Q: What does rev-vdW-DF2 give for atomic hydrogen adsorbed on iridium (111) with NH preadsorbed at 5.8 per nm² (cell cross-section 1.03 nm^2)?
A: The closest H(ads)–Ir(surf) contact is 1.61 Å.

Task: estimate the r2SCAN+rVV10 result for HfI4 on clean β-Mo2N(001) (molecular adsorbate, areal density 0.69 nm⁻²) (remark: the surface is metastable, as it has a lower form).
Answer: shortest bond length between an Hf atom of the adsorbate and an Mo atom of the surface 2.89 Å, shortest bond length between an I atom of the adsorbate and an Mo atom of the surface 2.85 Å and largest Δd(Hf-I) on adsorption 0.271 Å

Q: What does r2SCAN with HSE06 band edges give for the point defect W_In in Al7InN8 in #8 (alloy with an ordered atomic arrangement) (remark: spin-orbit coupling matters here, and is left out; less sure for a partly filled d or f shell; a charge may not be stable; the host's gap may be too narrow)?
A: The E(−/0) - E_VBM is 4.47 eV and the E_CBM - E(−/0) is 0.06 eV.

Task: estimate the PBE0-D3(BJ)//ωB97X-D3(BJ) result for dissociative ionization of gaseous Mo(OH) to Mo + OH⁺ + 2 e⁻ by electron impact (remark: not checked against measurements).
Answer: reaction threshold energy from thermochemistry at 0 K 16.43 eV

Q: What does r2SCAN+rVV10 give for a full inhibitor layer of methanethiol (bound by MeSH + OH* → CH3S* + H2O) on amorphous HfO2 with 6.7×10¹⁴ OH/cm² (surface cell area 1.19 nm², 3.3 molecules nm⁻²) (remark: one patch of a glass that a learned potential made)?
A: The maximum gap diameter in the layer after loss of its most weakly bound molecule is 5.9 Å, the fractional coverage based on van der Waals radii is 0.59, the maximum opening diameter is 3.4 Å and the mean height of the topmost atoms of the molecules above the surface is 1.9 Å.

Q: What does rev-vdW-DF2//r2SCAN+rVV10 give for SiH(NMe2)3 adsorbed on hydroxylated wurtzite ZnO(10-10), with 3.0 terminal OH, 3.0 bridging OH and 3.0 H2O per nm² (molecular adsorbate, areal density 0.75 nm⁻²) (remark: not checked against measurements)?
A: The adsorbate binding energy Eb (more negative = stronger binding) is -0.70 eV.

Task: estimate the r2SCAN ΔSCF on r2SCAN+rVV10 geometries result for an O atom (bonded to Mo) of intact adsorbed MoOCl4 on a-SiO2 with OH coverage of 4.1 nm⁻² (at a coverage of 0.69/nm²) (remark: its lab check passed, but had no case like this; one small patch, and a learned potential made the glass; the surface is metastable, as it has a lower form).
Answer: O 1s XPS peak position on a binding-energy scale zeroed at the adsorbate-free surface's vacuum level and calibrated with one measured line 537.98 eV, XPS chemical shift of O 1s from the substrate component -0.22 eV, O 1s CLS in the initial-state approximation, relative to the substrate peak 1.51 eV and O 1s final-state shift vs. the substrate line -1.73 eV

Task: estimate the r2SCAN + Landauer transport result for the Σ3 (111)[1-10] symmetric tilt grain boundary in CsCl-type RuAl (remark: this method missed its lab check on pure metals' clean boundaries).
Answer: specific resistance (resistance × area) 1.50 fΩ m², electron reflection coefficient R (mean) 67.6 % and specific Landauer conductance (per unit area) 0.4492 ×10¹⁵ S/m²

Q: What does r2SCAN molecular dynamics give for the recoil ejection of SiCl from the surface of Si(111) with an on-top H monolayer (one per top Si) in which Cl replaces H at an areal density of 0.9 nm⁻² (T = 0 K, supercell area 1.15 nm², one trajectory following a 9.622 eV outward normal recoil of the whole SiCl species, with its Si atom 2.09 Å deeper than the topmost atom and 3 Si–Si bonds to the surface)?
A: The force on the SiCl group directed back towards the surface at 9.68 fs is 3.42 eV/Å, the force on the SiCl group directed back towards the surface at 20.16 fs is 4.84 eV/Å, the force on the SiCl group directed back towards the surface at 33.89 fs is 3.87 eV/Å, the force on the SiCl group directed back towards the surface at 49.26 fs is 2.25 eV/Å, the force on the SiCl group directed back towards the surface at 69.06 fs is 1.96 eV/Å and the force on the SiCl group directed back towards the surface at 93.26 fs is 0.92 eV/Å.

Task: estimate the r2SCAN-D4/SMD//B3LYP-D4 result for the aqueous cleavage of the Sn-O bond of Sn(OH)3-OGa(OH)2(H2O) (a cluster model of an oxide of In, Ga, Zn or Sn, such as IGZO or ITO) by H3PO4 (1 M etchant, 3 more waters treated explicitly, bond from the metal to the incoming group forms first) (remark: this method missed its lab check; includes the metal's uptake of water; the metal may hold too few waters; forms with a further bridge, which can be much lower, were left out).
Answer: G(INT3) − G(separated reactants) at 25 °C with the bond intact and a new non-water group bound to the metal -98.5 kJ mol⁻¹ and Gibbs energy ΔG of the post-reactive complex relative to the reactants at infinite separation (25 °C) -56.2 kJ mol⁻¹

Q: What does scalar-relativistic LDA give for a free pair of neutral scandium and lutetium atoms (lowest state found, head-on (180° c.m. scattering), c.m. energies) (remark: not checked against measurements)?
A: The classical turning point at 1000 eV is 0.605 Å and the classical turning point at 3000 eV is 0.4338 Å.

Q: What does optB86b-vdW give for a bilayer of MoSSe (Se-Mo-S from the bottom) on MoSe2 sliding from AbA BaB to AbA CbC stacking (registry given bottom first, anions in caps, strained to a shared lattice constant a) (remark: not checked against measurements; sensitive to the choice of valence shells)?
A: The AbA BaB interlayer binding energy is 25.34 meV/Å², the energy barrier for sliding out of AbA BaB stacking is 28.37 meV per unit cell, the sliding barrier per area (initial stacking AbA BaB) is 3.089 meV/Å², the sliding energy barrier from AbA CbC stacking is 3.21 meV per unit cell and the maximum interlayer shear traction on sliding away from AbA BaB stacking is 637 MPa.

Task: estimate the rev-vdW-DF2//r2SCAN+rVV10 result for the reaction Mo(CO)6 → Mo(CO)5* + CO* at a full inhibitor layer of methanethiol (bound by MeSH → CH3S* + ½ H2; 7.8 per nm²) on bare Mo(110) slab (simulation cell cross-section 1.54 nm²) (remark: not checked against measurements).
Answer: ΔE_rxn (separated reactants → adsorbed products) 0.62 eV

Task: estimate the scalar-relativistic r2SCAN result for a free pair of neutral niobium and technetium atoms (lowest state found, referenced to the free atoms) (remark: not checked against measurements).
Answer: interaction energy at a separation of 0.3 Å 10523.3 eV, interaction energy at a separation of 0.35 Å 7154.5 eV, interaction energy at a separation of 0.4 Å 5077.3 eV, interaction energy at a separation of 0.45 Å 3559.2 eV, interaction energy at a separation of 0.5 Å 2561.5 eV and interaction energy at a separation of 0.6 Å 1439.7 eV

Task: estimate the r2SCAN+rVV10//rev-vdW-DF2 result for AlF2* → AlF* + F* on Al/Rh-terminated RhAl(110) (remark: the same calculation in rev-vdW-DF2 missed its lab check).
Answer: forward activation barrier from the adsorbed reactant 0.97 eV

Q: What does CCSD(T)//ωB97X-D3(BJ) give for the gas-phase ion-pair formation e⁻ + TiF2(OH)2 → TiF(OH)2⁺ + F⁻ + e⁻ (remark: not checked against measurements)?
A: The reaction threshold energy from thermochemistry at 0 K is 10.41 eV.